DFT results

| Formula | Theory | Remark | Shortest bond from adsorbate I to surface Cu [Å] | Longest Al-C bond length within the adsorbate [Å] | Al-I bond length within the adsorbate [Å] |
|---|---|---|---|---|---|
| Al(CH3)3I on Cu(111) | rev-vdW-DF2 | an adsorbate has partly split | 2.72 | 1.98 | 3.10 |